* zinc blende SiGe, at 4 gigapascals: DFT (LDA) lattice constant a 5.418 Å, density 4.205 g/cm³, mean distance to the nearest neighbour 2.346 Å, shortest distance from Si to its first shell of neighbours 2.346 Å, longest distance from Si to its first shell of neighbours 2.346 Å, change in volume -4.173 %
* HgZnTe2 [P-4m2], -1.5% uniaxial strain along [110]: DFT-PBEsol lattice constant a 4.421 Å, lattice constant c 6.346 Å, density 6.979 g/cm³, mean distance to the nearest neighbour 2.684 Å, shortest distance from Zn to its first shell of neighbours 2.644 Å, longest distance from Zn to its first shell of neighbours 2.644 Å
* WMo3Te8 [P-6m2], uniaxial strain ε = +1% along [0001]: rev-vdW-DF2 lattice constant a 3.532 Å, lattice constant c 28.43 Å, density 8.069 g/cm³, mean distance to the nearest neighbour 2.733 Å, shortest distance from Mo to its first shell of neighbours 2.732 Å, longest distance from Mo to its first shell of neighbours 2.732 Å
* K2ZnCrF7 [Imma]: PBE+U lattice constant a 7.621 Å, lattice constant b 10.75 Å, lattice constant c 8.105 Å
* TaWTe8 [P422], uniaxial strain ε = -1% along [001]: DFT-PBE lattice constant a 6.627 Å, lattice constant c 6.802 Å, density 7.703 g/cm³, mean distance to the nearest neighbour 2.845 Å, shortest distance from Ta to its first shell of neighbours 2.885 Å, longest distance from Ta to its first shell of neighbours 2.885 Å
* MnFeSSe, two-dimensional crystal, uniaxial ΔL/L0 = -1.2% along the in-plane direction orthogonal to a shortest lattice vector: DFT-PBEsol (remark: doubtful) lattice constant a 3.498 Å, lattice constant b 3.761 Å, mean distance to the nearest neighbour 2.221 Å, height between the outermost atoms 2.699 Å, shortest distance from S to its first shell of neighbours 2.172 Å, longest distance from S to its first shell of neighbours 2.200 Å
* Ba2ZrSi2O8 [P4bm], -3% biaxial strain parallel to (001): DFT-PBE lattice constant a 8.577 Å, lattice constant c 5.443 Å, density 4.562 g/cm³, mean distance to the nearest neighbour 1.826 Å, shortest distance from Si to its first shell of neighbours 1.604 Å, longest distance from Si to its first shell of neighbours 1.660 Å
* In5AlN6 [Cm], uniaxial strain ε = +1.5% along [100]: DFT-PBEsol lattice constant a 12.93 Å, lattice constant b 3.443 Å, lattice constant c 8.172 Å, density 6.471 g/cm³, mean distance to the nearest neighbour 2.067 Å, shortest distance from N to its first shell of neighbours 1.898 Å
* Ga2Al2AsP3 [Fmm2], uniaxial strain ε = +1% along [010]: DFT-PBE lattice constant a 7.870 Å, lattice constant b 7.950 Å, lattice constant c 11.07 Å, density 3.466 g/cm³, mean distance to the nearest neighbour 2.399 Å, shortest distance from Ga to its first shell of neighbours 2.389 Å
* Hf2S [P63/mmc], -1.6% biaxial strain parallel to (0001): DFT-PBE lattice constant a 3.332 Å, lattice constant c 11.95 Å, density 11.25 g/cm³, mean distance to the nearest neighbour 2.628 Å, shortest distance from S to its first shell of neighbours 2.628 Å, longest distance from S to its first shell of neighbours 2.628 Å [experiment: unstrained Hf2S (P63/mmc): density 11 g/cm³ (x-ray); unstrained Hf2S (anti-2Ha-NbS2 type, P63/mmc): a = 3.37, c = 11.79 Å]
* Pt3In5Al [P3m1], -0.5% uniaxial strain along [0001]: DFT-PBEsol lattice constant a 4.423 Å, lattice constant c 11.07 Å, density 10.50 g/cm³, mean distance to the nearest neighbour 2.691 Å, shortest distance from Al to its first shell of neighbours 2.622 Å, longest distance from Al to its first shell of neighbours 2.691 Å
* WC [F-43m]: DFT-PBE lattice constant a 4.703 Å, density 12.51 g/cm³, mean distance to the nearest neighbour 2.036 Å [experiment: WC (hexagonal, P-6m2): density 15.77 g/cm³ (theoretical)]
* MoN [P63/mmc], -1.6% biaxial strain parallel to (0001): DFT-PBE lattice constant a 2.812 Å, lattice constant c 11.49 Å, density 9.278 g/cm³, mean distance to the nearest neighbour 2.152 Å, shortest distance from N to its first shell of neighbours 2.136 Å, longest distance from N to its first shell of neighbours 2.201 Å [experiment: unstrained MoN (hexagonal): density 9.18 g/cm³ (theoretical (full) density)]
* In5GaN6 [P3m1], +3% biaxial strain parallel to (0001): DFT-PBEsol lattice constant a 3.583 Å, lattice constant c 16.58 Å, density 6.556 g/cm³, mean distance to the nearest neighbour 2.128 Å, shortest distance from N to its first shell of neighbours 1.936 Å, longest distance from N to its first shell of neighbours 2.188 Å
* K3YNi2O6 [Pnnm]: PBE+U lattice constant a 7.090 Å, lattice constant b 10.48 Å, lattice constant c 6.047 Å
* YScAuGa [P-43m]: DFT-PBEsol lattice constant a 6.896 Å, density 8.114 g/cm³, mean distance to the nearest neighbour 2.951 Å, shortest distance from Y to its first shell of neighbours 2.944 Å, longest distance from Y to its first shell of neighbours 3.028 Å